PtAg3Cu4 in Pmm2 by r2SCAN => longest distance from Pt to its first shell of neighbours 2.841 Å